At the r²SCAN on r²SCAN+rVV10 geometries level, a surface Si atom (bonded to H and 3 O; 1.2 Å below the adsorbate-free surface's top heavy atom) beside reacted AlHMe2 (split into C2H6Al (on O) and H (on Si)) on a-SiO<sub>2</sub> (4.1 OH/nm²) (at a coverage of 0.69/nm²) (remark: one small patch, and a learned potential made the glass; the surface is metastable, as it has a lower form; other products may be lower) shows a ground-state Bader charge of Si of 3.10 e and a final-state Bader charge of Si, including the core-hole charge of 3.04 e. At the r²SCAN on r²SCAN+rVV10 geometries level, a surface Si atom (bonded to Cl and 2 Si, and to O of the adsorbate; 1.9 Å below the adsorbate-free surface's top heavy atom) beside reacted SO2 (inserted into a surface Si-Si bond) on Si(100)-(2×1), with one Cl on each dimer atom (coverage 0.85 per nm²) (remark: other products may be lower) shows a ground-state Bader charge of Si of 1.42 e and a final-state Bader charge of Si, including the core-hole charge of 0.60 e.